HSE06 with spin–orbit coupling run on BiF5 (I4/m), holes (remark: The holes are so heavy that they may hop rather than move in bands, which the calculation assumes) finished: maximum power factor divided by relaxation time at 300 K = 30 ×10¹⁰ W/(m K² s), maximum power factor divided by relaxation time at 600 K = 32 ×10¹⁰ W/(m K² s), maximum power factor divided by relaxation time at 900 K = 29 ×10¹⁰ W/(m K² s)
HSE06 with spin–orbit coupling run on ordered inverse spinel TiMg2O4, mobile electrons finished: maximum power factor divided by relaxation time at 900 K = 18 ×10¹⁰ W/(m K² s)
r²SCAN with spin–orbit coupling run on HfBa2Se4 (I4/mmm, No. 139), hole transport (remark: The undoped crystal's own electrons and holes change the coefficient by 10 μV/K or more up to 10¹⁸ per cm³ at 600 K and up to 10¹⁹ at 900 K, and the second set's often at heavier doping and lower temperature too. Those values, of which some even have their sign reversed, hang on the gap, and on giving electrons and holes the same relaxation time. r2SCAN usually makes a gap too narrow. HSE06 gives these bands a gap of 1.12 eV) finished: maximum S²σ/τ at 300 K for abs(S) ≥ 100 μV/K = 17 ×10¹⁰ W/(m K² s)
HSE06 with spin–orbit coupling run on Ag2MgO4 (I41/a), holes finished: maximum power factor divided by relaxation time at 300 K = 13 ×10¹⁰ W/(m K² s), maximum power factor divided by relaxation time at 600 K = 23 ×10¹⁰ W/(m K² s), maximum power factor divided by relaxation time at 900 K = 26 ×10¹⁰ W/(m K² s)
HSE06 with spin–orbit coupling run on β-CdP2 (P4_32_12, No. 96), hole transport finished: maximum power factor divided by relaxation time at 300 K = 18 ×10¹⁰ W/(m K² s), maximum power factor divided by relaxation time at 600 K = 34 ×10¹⁰ W/(m K² s), maximum power factor divided by relaxation time at 900 K = 40 ×10¹⁰ W/(m K² s)
r²SCAN with spin–orbit coupling run on LaSeF (P6_3/mmc, No. 194), mobile electrons finished: maximum power factor divided by relaxation time at 900 K = 15 ×10¹⁰ W/(m K² s)
r²SCAN with spin–orbit coupling run on Al5C3N (P6_3mc, No. 186), mobile electrons (remark: The undoped crystal's own electrons and holes change the coefficient by 10 μV/K or more up to 10¹⁸ per cm³ at 900 K, and the second set's often at heavier doping and lower temperature too. Those values hang on the gap, and on giving electrons and holes the same relaxation time. r2SCAN usually makes a gap too narrow. HSE06 gives these bands a gap of 1.62 eV) finished: maximum power factor divided by relaxation time at 300 K = 10 ×10¹⁰ W/(m K² s), maximum power factor divided by relaxation time at 600 K = 29 ×10¹⁰ W/(m K² s), maximum power factor divided by relaxation time at 900 K = 46 ×10¹⁰ W/(m K² s)
HSE06 with spin–orbit coupling run on BaKPO4 (Pnma, No. 62), hole transport (remark: The holes are so heavy that they may hop rather than move in bands, which the calculation assumes) finished: maximum power factor divided by relaxation time at 900 K = 17 ×10¹⁰ W/(m K² s)
HSE06 with spin–orbit coupling run on SnLa2O2S3 (Pnma, No. 62), mobile electrons finished: maximum power factor divided by relaxation time at 300 K = 3.0 ×10¹⁰ W/(m K² s), maximum power factor divided by relaxation time at 600 K = 12 ×10¹⁰ W/(m K² s), maximum power factor divided by relaxation time at 900 K = 20 ×10¹⁰ W/(m K² s)
HSE06 with spin–orbit coupling run on Bi4In2S9 (P-3c1), electrons finished: maximum S²σ/τ at 300 K for abs(S) ≥ 100 μV/K = 2.7 ×10¹⁰ W/(m K² s), maximum S²σ/τ at 600 K for abs(S) ≥ 100 μV/K = 7.8 ×10¹⁰ W/(m K² s)
r²SCAN with spin–orbit coupling run on K2C2O4·H2O (C2/c), holes (remark: The holes are so heavy that they may hop rather than move in bands, which the calculation assumes) finished: maximum power factor divided by relaxation time at 900 K = 5.6 ×10¹⁰ W/(m K² s)
HSE06 with spin–orbit coupling run on SnCdCu2Se2S2 (Fmm2, No. 42), hole transport finished: maximum power factor divided by relaxation time at 300 K = 12 ×10¹⁰ W/(m K² s), maximum power factor divided by relaxation time at 600 K = 38 ×10¹⁰ W/(m K² s), maximum power factor divided by relaxation time at 900 K = 67 ×10¹⁰ W/(m K² s)
HSE06 with spin–orbit coupling run on gamma-MnP4, hole transport finished: maximum S²σ/τ at 300 K for abs(S) ≥ 100 μV/K = 5.5 ×10¹⁰ W/(m K² s)
r²SCAN with spin–orbit coupling run on Sb2S3 (C2/m, No. 12), mobile electrons finished: maximum S²σ/τ at 300 K for abs(S) ≥ 100 μV/K = 7.1 ×10¹⁰ W/(m K² s)
r²SCAN with spin–orbit coupling run on Ba2Ge (Pnma, No. 62), hole transport (remark: The undoped crystal's own electrons and holes change the coefficient by 10 μV/K or more up to 10¹⁸ per cm³ at 300 K, up to 10¹⁹ at 600 K and up to 10²⁰ at 900 K, and the second set's often at heavier doping and lower temperature too. Those values, of which some even have their sign reversed, hang on the gap, and on giving electrons and holes the same relaxation time. r2SCAN usually makes a gap too narrow. HSE06 gives these bands a gap of 0.33 eV) finished: maximum power factor divided by relaxation time at 300 K = 9.8 ×10¹⁰ W/(m K² s), maximum power factor divided by relaxation time at 600 K = 23 ×10¹⁰ W/(m K² s), maximum power factor divided by relaxation time at 900 K = 34 ×10¹⁰ W/(m K² s)
r²SCAN with spin–orbit coupling run on Sr2Ba2P2O (I4/mmm, No. 139), hole transport (remark: The undoped crystal's own electrons and holes change the coefficient by 10 μV/K or more up to 10¹⁸ per cm³ at 900 K, and the second set's often at heavier doping and lower temperature too. Those values hang on the gap, and on giving electrons and holes the same relaxation time. r2SCAN usually makes a gap too narrow. HSE06 gives these bands a gap of 1.19 eV) finished: maximum power factor divided by relaxation time at 300 K = 7.3 ×10¹⁰ W/(m K² s)
r²SCAN with spin–orbit coupling run on CaTa2O3(PO4)2 (C2/c), holes finished: maximum power factor divided by relaxation time at 600 K = 8.0 ×10¹⁰ W/(m K² s), maximum power factor divided by relaxation time at 900 K = 11 ×10¹⁰ W/(m K² s)
r²SCAN with spin–orbit coupling run on Ba3SrSi2 (Pmc21), holes (remark: The undoped crystal's own electrons and holes change the coefficient by 10 μV/K or more up to 10¹⁹ per cm³ at 600 K and up to 10²⁰ at 900 K, and the second set's often at heavier doping and lower temperature too. Those values, of which some even have their sign reversed, hang on the gap, and on giving electrons and holes the same relaxation time. r2SCAN usually makes a gap too narrow. HSE06 gives these bands a gap of 0.60 eV) finished: maximum power factor divided by relaxation time at 300 K = 7.2 ×10¹⁰ W/(m K² s), maximum power factor divided by relaxation time at 600 K = 19 ×10¹⁰ W/(m K² s), maximum power factor divided by relaxation time at 900 K = 28 ×10¹⁰ W/(m K² s)
HSE06 with spin–orbit coupling run on Ca2Ge7O16 (P-4b2, No. 117), hole transport (remark: The holes are so heavy that they may hop rather than move in bands, which the calculation assumes) finished: maximum power factor divided by relaxation time at 300 K = 7.1 ×10¹⁰ W/(m K² s)
HSE06 with spin–orbit coupling run on TiSr6O8 (Fm-3m, No. 225), hole transport finished: maximum power factor divided by relaxation time at 300 K = 40 ×10¹⁰ W/(m K² s), maximum power factor divided by relaxation time at 600 K = 53 ×10¹⁰ W/(m K² s), maximum power factor divided by relaxation time at 900 K = 53 ×10¹⁰ W/(m K² s)
r²SCAN with spin–orbit coupling run on Cd5Te4Se (P3m1, No. 156), hole transport (remark: The undoped crystal's own electrons and holes change the coefficient by 10 μV/K or more up to 10¹⁹ per cm³ at 900 K, and the second set's often at heavier doping and lower temperature too. Those values hang on the gap, and on giving electrons and holes the same relaxation time. r2SCAN usually makes a gap too narrow. HSE06 gives these bands a gap of 0.89 eV) finished: maximum power factor divided by relaxation time at 300 K = 2.9 ×10¹⁰ W/(m K² s), maximum power factor divided by relaxation time at 600 K = 9.4 ×10¹⁰ W/(m K² s), maximum power factor divided by relaxation time at 900 K = 18 ×10¹⁰ W/(m K² s)
HSE06 with spin–orbit coupling run on Sn2Sb2Te5 (P-3m1, No. 164), mobile electrons finished: maximum power factor divided by relaxation time at 300 K = 16 ×10¹⁰ W/(m K² s)
HSE06 with spin–orbit coupling run on PdK2Br4 (P4/mmm, No. 123), hole transport finished: maximum power factor divided by relaxation time at 300 K = 11 ×10¹⁰ W/(m K² s), maximum power factor divided by relaxation time at 600 K = 21 ×10¹⁰ W/(m K² s), maximum power factor divided by relaxation time at 900 K = 23 ×10¹⁰ W/(m K² s)
HSE06 with spin–orbit coupling run on Bi4PbTe7 (P-3m1, No. 164), hole transport finished: maximum power factor divided by relaxation time at 300 K = 13 ×10¹⁰ W/(m K² s)